Q: What does MACE-MPA-0 (machine-learned potential) give for Mn3Ge (space group P63/mmc, #194)?
A: The atomic volume is 12 A^3/atom.